{"formula": "amorphous In-Zn-O with In:Zn = 2:1", "case": "H atom (neighbours Zn at 1.62 Å (which has 3 O), Zn at 1.67 Å (3 O); nearest O at 2.72 and 2.77 Å) at interstitial H (charge -1; as H on metal; nearest metals Zn at 1.6 Å, Zn at 1.7 Å, In at 2.9 Å, In at 3.3 Å and Zn at 3.6 Å)", "xc": "HSE06 on r2SCAN geometries", "remark": "such values missed their lab check, which had only other elements; a learned potential made the glass; usually not the lowest form at this charge; includes a lasting rearrangement of the glass; the sign means little, as η is near 1", "quadrupole coupling C_Q of ²H [MHz]": 0.051, "field-gradient asymmetry η": 0.91}
{"formula": "amorphous In-Ga oxide (In:Ga = 1:2)", "case": "H atom (of a hydroxyl; nearest O at 1.003 and 1.59 Å; its O has Ga at 1.85 Å (which has 4 O), In at 2.20 Å (6 O)) at interstitial H (charge +1; as a hydroxyl; nearest metals Ga at 2.4 Å, Ga at 2.5 Å, In at 2.6 Å, Ga at 2.9 Å and In at 3.3 Å)", "xc": "r²SCAN", "remark": "such values missed their lab check, which had only other elements; a learned potential made the glass; includes a lasting rearrangement of the glass", "quadrupole coupling C_Q of ²H [MHz]": 0.185, "field-gradient asymmetry η": 0.10}
{"formula": "amorphous In-Ga-Zn oxide (In:Ga:Zn = 2:3:1)", "case": "H atom (of a hydroxyl; nearest O at 0.974 and 2.02 Å; its O has In at 2.20 Å (which has 6 O), In at 2.22 Å (6 O)) at interstitial H (charge +1; as a hydroxyl; nearest metals Ga at 2.6 Å, In at 2.7 Å, In at 2.7 Å, Zn at 3.2 Å and Ga at 3.2 Å)", "xc": "r²SCAN", "remark": "such values missed their lab check, which had only other elements; a learned potential made the glass; includes a lasting rearrangement of the glass", "quadrupole coupling C_Q of ²H [MHz]": 0.273, "field-gradient asymmetry η": 0.06}
{"formula": "amorphous InGaZnO4 (cooled at 3 K/ps)", "case": "H atom (neighbours In at 1.78 Å (which has 5 O), In at 2.03 Å (4 O); nearest O at 2.54 and 2.55 Å) at an O vacancy with one H 3.6 Å away (charge -1; as H on metal; the missing O was bonded to 2 In and 1 Zn; the metals nearest to the vacant site are Zn at 1.4 Å, Ga at 1.5 Å, In at 2.4 Å, Zn at 2.9 Å and Zn at 3.5 Å)", "xc": "LAK on r2SCAN geometries", "remark": "such values missed their lab check, which had only other elements; a learned potential made the glass; metals trap two of the electrons, and in HSE06 such forms are almost never as stable as charge +1", "quadrupole coupling C_Q of ²H [MHz]": 0.054, "field-gradient asymmetry η": 0.49}
{"formula": "amorphous Ga-Zn-O with Ga:Zn = 1:1", "case": "H atom (of a hydroxyl; nearest O at 0.973 and 1.85 Å; its O has Ga at 1.90 Å (which has 5 O), Zn at 2.02 Å (4 O)) at interstitial H (charge +1; as a hydroxyl; nearest metals Ga at 2.4 Å, Ga at 2.4 Å, Zn at 2.5 Å, Zn at 2.6 Å and Zn at 2.9 Å)", "xc": "HSE06 on r2SCAN geometries", "remark": "such values missed their lab check, which had only other elements; a learned potential made the glass", "quadrupole coupling C_Q of ²H [MHz]": 0.267, "field-gradient asymmetry η": 0.08}
{"formula": "amorphous In-Ga-O with In:Ga = 2:1", "case": "H atom (neighbours Ga at 1.58 Å (which has 3 O), In at 2.44 Å (5 O); nearest O at 2.70 and 2.74 Å) at an O vacancy holding one H (charge +1; as H on metal; the missing O was bonded to 1 In and 2 Ga; nearest metals Ga at 1.9 Å, Ga at 2.5 Å, In at 2.6 Å, In at 2.9 Å and Ga at 3.6 Å)", "xc": "LAK on r2SCAN geometries", "remark": "such values missed their lab check, which had only other elements; a learned potential made the glass", "quadrupole coupling C_Q of ²H [MHz]": 0.074, "field-gradient asymmetry η": 0.18}
{"formula": "amorphous In-Ga-Zn oxide (In:Ga:Zn = 1:3:2)", "case": "H atom (of a hydroxyl; nearest O at 0.973 and 2.22 Å; its O has Ga at 1.98 Å (which has 3 O), Ga at 2.14 Å (5 O), In at 2.26 Å (5 O)) at interstitial H (charge -1; as a hydroxyl; nearest metals Ga at 2.4 Å, Ga at 2.7 Å, Ga at 2.7 Å, Zn at 2.7 Å and Zn at 2.7 Å)", "xc": "HSE06 on r2SCAN geometries", "remark": "such values missed their lab check, which had only other elements; a learned potential made the glass; metals trap two of the electrons, and in HSE06 such forms are almost never as stable as charge +1; includes a lasting rearrangement of the glass", "quadrupole coupling C_Q of ²H [MHz]": 0.275, "field-gradient asymmetry η": 0.03}
{"formula": "amorphous In-Ga oxide (In:Ga = 3:1)", "case": "H atom (of a hydroxyl; nearest O at 0.984 and 2.61 Å; its O has Ga at 1.95 Å (which has 6 O), In at 2.18 Å (6 O); H at 1.48 Å) at two interstitial H from a split H2 (charge 0; as one H on metal and a hydroxyl; the metals nearest to either H are In at 1.9 Å, In at 2.4 Å, Ga at 2.4 Å, In at 2.5 Å and In at 2.9 Å)", "xc": "LAK on r2SCAN geometries", "remark": "such values missed their lab check, which had only other elements; a learned potential made the glass", "quadrupole coupling C_Q of ²H [MHz]": 0.236, "field-gradient asymmetry η": 0.12}
{"formula": "amorphous In-Ga-Zn oxide (In:Ga:Zn = 1:1:4)", "case": "H atom (of a hydroxyl; nearest O at 0.992 and 1.84 Å; its O has Zn at 1.99 Å (which has 4 O), Ga at 2.01 Å (4 O), Zn at 2.25 Å (4 O)) at interstitial H (charge +1; as a hydroxyl; nearest metals Zn at 2.4 Å, Ga at 2.4 Å, Zn at 2.6 Å, In at 2.7 Å and Ga at 3.3 Å)", "xc": "r²SCAN", "remark": "such values missed their lab check, which had only other elements; a learned potential made the glass; includes a lasting rearrangement of the glass", "quadrupole coupling C_Q of ²H [MHz]": 0.216, "field-gradient asymmetry η": 0.09}
{"formula": "amorphous Ga-Zn oxide (Ga:Zn = 2:1)", "case": "H atom (of a hydroxyl; nearest O at 1.000 and 1.66 Å; its O has Ga at 1.90 Å (which has 4 O), Ga at 1.93 Å (4 O)) at interstitial H (charge +1; as a hydroxyl; nearest metals Ga at 2.4 Å, Zn at 2.5 Å, Ga at 2.5 Å, Ga at 2.6 Å and Zn at 3.3 Å)", "xc": "HSE06 on r2SCAN geometries", "remark": "such values missed their lab check, which had only other elements; a learned potential made the glass", "quadrupole coupling C_Q of ²H [MHz]": 0.193, "field-gradient asymmetry η": 0.10}
{"formula": "a-In–Ga–Zn–O with cation ratio In:Ga:Zn = 3:1:1", "case": "H atom (neighbours In at 1.89 Å (which has 5 O), In at 2.20 Å (5 O); nearest O at 2.53 and 2.66 Å) at interstitial H (charge -1; as H on metal; nearest metals In at 1.9 Å, In at 2.2 Å, Ga at 2.8 Å, Zn at 2.9 Å and In at 2.9 Å)", "xc": "r²SCAN", "remark": "such values missed their lab check, which had only other elements; a learned potential made the glass; usually not the lowest form at this charge", "quadrupole coupling C_Q of ²H [MHz]": 0.031, "field-gradient asymmetry η": 0.54}
{"formula": "amorphous Ga-Zn oxide (Ga:Zn = 5:1)", "case": "H atom (neighbours Ga at 1.62 Å (which has 3 O), Ga at 1.79 Å (4 O); nearest O at 2.54 and 2.55 Å) at an O vacancy holding one H (charge -1; as H on metal; the missing O was bonded to 3 Ga; nearest metals Ga at 1.8 Å, Ga at 1.8 Å, Ga at 2.5 Å, Ga at 3.4 Å and Ga at 3.7 Å)", "xc": "HSE06 on r2SCAN geometries", "remark": "such values missed their lab check, which had only other elements; a learned potential made the glass; metals trap two of the electrons", "quadrupole coupling C_Q of ²H [MHz]": 0.086, "field-gradient asymmetry η": 0.15}
{"formula": "amorphous In-Ga-Zn oxide (In:Ga:Zn = 3:1:2)", "case": "H atom (neighbours In at 1.79 Å (which has 4 O), In at 2.10 Å (5 O); nearest O at 2.51 and 2.58 Å) at an O vacancy holding two H (charge 0; as two H on metals; the missing O was bonded to 4 In; nearest metals In at 2.1 Å, In at 2.2 Å, In at 2.5 Å, In at 2.5 Å and Ga at 3.6 Å)", "xc": "LAK on r2SCAN geometries", "remark": "such values missed their lab check, which had only other elements; a learned potential made the glass", "quadrupole coupling C_Q of ²H [MHz]": 0.056, "field-gradient asymmetry η": 0.27}
{"formula": "a-In–Ga–Zn–O with cation ratio In:Ga:Zn = 5:1:6", "case": "H atom (of a hydroxyl; nearest O at 0.975 and 1.91 Å; its O has In at 2.09 Å (which has 6 O), Zn at 2.12 Å (4 O), In at 2.34 Å (5 O)) at interstitial H (charge -1; as a hydroxyl; nearest metals Zn at 2.4 Å, In at 2.4 Å, Zn at 2.4 Å, In at 2.5 Å and Zn at 2.9 Å)", "xc": "HSE06 on r2SCAN geometries", "remark": "such values missed their lab check, which had only other elements; a learned potential made the glass; the structure isn't a minimum in HSE06; it may ionize in a larger cell; metals trap two of the electrons, and in HSE06 such forms are almost never as stable as charge +1", "quadrupole coupling C_Q of ²H [MHz]": 0.268, "field-gradient asymmetry η": 0.01}
{"formula": "a-In–Ga–Zn–O with cation ratio In:Ga:Zn = 4:1:1", "case": "H atom (neighbours In at 1.80 Å (which has 5 O), In at 2.22 Å (4 O); nearest O at 2.48 and 2.70 Å; H at 2.28 Å) at an O vacancy holding two H (charge 0; as two H on metals; the missing O was bonded to 4 In; nearest metals In at 2.1 Å, In at 2.2 Å, In at 2.3 Å, In at 2.4 Å and Ga at 3.2 Å)", "xc": "r²SCAN", "remark": "such values missed their lab check, which had only other elements; a learned potential made the glass", "quadrupole coupling C_Q of ²H [MHz]": 0.053, "field-gradient asymmetry η": 0.24}
{"formula": "a-In–Ga–Zn–O with cation ratio In:Ga:Zn = 1:4:1", "case": "H atom (of a hydroxyl; nearest O at 0.969 and 1.97 Å; its O has Ga at 1.94 Å (which has 5 O), Ga at 1.95 Å (5 O)) at interstitial H (charge +1; as a hydroxyl; nearest metals Ga at 2.5 Å, Ga at 2.6 Å, Ga at 2.6 Å, Ga at 3.1 Å and Ga at 3.2 Å)", "xc": "HSE06 on r2SCAN geometries", "remark": "such values missed their lab check, which had only other elements; a learned potential made the glass", "quadrupole coupling C_Q of ²H [MHz]": 0.282, "field-gradient asymmetry η": 0.03}
{"formula": "a-In–Ga–Zn–O with cation ratio In:Ga:Zn = 1:1:2", "case": "H atom (neighbours Zn at 1.85 Å (which has 3 O), In at 1.95 Å (5 O), Zn at 1.99 Å (3 O); nearest O at 2.56 and 2.62 Å) at an O vacancy holding one H (charge -1; as H on metal; the missing O was bonded to 2 In and 2 Zn; nearest metals Zn at 1.7 Å, Zn at 2.0 Å, In at 2.1 Å, In at 2.1 Å and In at 3.1 Å)", "xc": "r²SCAN", "remark": "such values missed their lab check, which had only other elements; a learned potential made the glass; it may ionize in a larger cell; metals trap two of the electrons, and in HSE06 such forms are almost never as stable as charge +1", "quadrupole coupling C_Q of ²H [MHz]": -0.031, "field-gradient asymmetry η": 0.37}
{"formula": "amorphous Ga-Zn-O with Ga:Zn = 1:5", "case": "H atom (neighbours Zn at 1.68 Å (which has 3 O), Zn at 1.71 Å (3 O), Zn at 2.19 Å (3 O); nearest O at 2.58 and 2.68 Å) at an O vacancy holding two H (charge 0; as two H on metals; the missing O was bonded to 4 Zn; nearest metals Zn at 2.0 Å, Zn at 2.1 Å, Zn at 2.4 Å, Zn at 2.8 Å and Zn at 2.9 Å)", "xc": "LAK on r2SCAN geometries", "remark": "such values missed their lab check, which had only other elements; a learned potential made the glass; includes a lasting rearrangement of the glass", "quadrupole coupling C_Q of ²H [MHz]": 0.051, "field-gradient asymmetry η": 0.80}